Task: estimate the r2SCAN meta-GGA result for LaCu5 in F-43m, #216.
Answer: C11 146 GPa, C12 86.5 GPa and C44 24.0 GPa

Q: What does r2SCAN+U+rVV10 shifted to the HSE06 gap give for K2InTiI6 in P1?
A: The theoretical E_onset − Eg is 0.07 eV, the direct optical absorption onset E_onset at 10 μm⁻¹ is 1.87 eV, the α_direct at λ = 589 nm is 6.0 per μm and the ideal solar cell efficiency for a 0.5 μm thick absorber with direct absorption only is 23.5 %.

Q: What does r2SCAN+rVV10 give for Tl3Y2ScS6 in C2/m, #12?
A: The mean Bader basin volume V_Bader of Tl is 28.7 Å³, the mean Bader basin volume V_Bader of Y is 14.4 Å³, the mean Bader basin volume V_Bader of Sc is 10.4 Å³ and the mean Bader basin volume V_Bader of S is 28.7 Å³.

Q: What does r2SCAN meta-GGA give for Cu3Ag in R-3m, #166?
A: The D(EF) is 0.28 per eV per atom.